single gas-phase pair of neutral Mo and Pt atoms, lowest electronic state found, unrestricted calculation by scalar-relativistic r2SCAN -> expectation value of the S² operator with the atoms 1.4 Å apart 2.00, expectation value of the S² operator with the atoms 1.5 Å apart 2.01, expectation value of the S² operator with the atoms 1.6 Å apart 2.01, expectation value of the S² operator with the atoms 1.8 Å apart 6.02, expectation value of the S² operator with the atoms 2 Å apart 6.04, expectation value of the S² operator with the atoms 2.2 Å apart 6.10
single gas-phase pair of neutral Si and W atoms, lowest electronic state found, unrestricted calculation by scalar-relativistic r2SCAN -> expectation value of the S² operator with the atoms 1.2 Å apart 2.01, expectation value of the S² operator with the atoms 1.3 Å apart 6.02, expectation value of the S² operator with the atoms 1.4 Å apart 6.02, expectation value of the S² operator with the atoms 1.5 Å apart 6.03, expectation value of the S² operator with the atoms 1.6 Å apart 6.04, expectation value of the S² operator with the atoms 1.8 Å apart 6.07
single gas-phase pair of neutral He and Ne atoms, lowest electronic state found, unrestricted calculation by scalar-relativistic r2SCAN -> expectation value of the S² operator with the atoms 1.2 Å apart 0.00, expectation value of the S² operator with the atoms 1.3 Å apart 0.00, expectation value of the S² operator with the atoms 1.4 Å apart 0.00, expectation value of the S² operator with the atoms 1.5 Å apart 0.00, expectation value of the S² operator with the atoms 1.6 Å apart 0.00, expectation value of the S² operator with the atoms 1.8 Å apart 0.00
single gas-phase pair of neutral Rb and Ag atoms, lowest electronic state found, unrestricted calculation by scalar-relativistic r2SCAN -> expectation value of the S² operator with the atoms 1.3 Å apart 0.00, expectation value of the S² operator with the atoms 1.4 Å apart 0.00, expectation value of the S² operator with the atoms 1.5 Å apart 0.00, expectation value of the S² operator with the atoms 1.6 Å apart 0.00, expectation value of the S² operator with the atoms 1.8 Å apart 0.00, expectation value of the S² operator with the atoms 2 Å apart 0.00
single gas-phase pair of neutral P and Os atoms, lowest electronic state found, unrestricted calculation by scalar-relativistic r2SCAN -> expectation value of the S² operator with the atoms 1.2 Å apart 0.76, expectation value of the S² operator with the atoms 1.3 Å apart 0.76, expectation value of the S² operator with the atoms 1.4 Å apart 0.75, expectation value of the S² operator with the atoms 1.5 Å apart 0.76, expectation value of the S² operator with the atoms 1.6 Å apart 0.76, expectation value of the S² operator with the atoms 1.8 Å apart 0.77
single gas-phase pair of neutral Ne and Bi atoms, lowest electronic state found, unrestricted calculation by scalar-relativistic r2SCAN -> expectation value of the S² operator with the atoms 3.25 Å apart 3.75, expectation value of the S² operator with the atoms 3.5 Å apart 3.75
single gas-phase pair of neutral Cl and Kr atoms, lowest electronic state found, unrestricted calculation by scalar-relativistic r2SCAN -> expectation value of the S² operator with the atoms 0.5 Å apart 3.76, expectation value of the S² operator with the atoms 0.6 Å apart 3.76, expectation value of the S² operator with the atoms 0.7 Å apart 3.76, expectation value of the S² operator with the atoms 0.8 Å apart 0.75, expectation value of the S² operator with the atoms 0.9 Å apart 0.75, expectation value of the S² operator with the atoms 1 Å apart 0.75
single gas-phase pair of neutral K and Tl atoms, lowest electronic state found, unrestricted calculation by scalar-relativistic r2SCAN -> expectation value of the S² operator with the atoms 0.7 Å apart 2.01, expectation value of the S² operator with the atoms 0.8 Å apart 2.01, expectation value of the S² operator with the atoms 0.9 Å apart 2.01, expectation value of the S² operator with the atoms 1 Å apart 2.01, expectation value of the S² operator with the atoms 1.1 Å apart 2.01, expectation value of the S² operator with the atoms 1.2 Å apart 2.01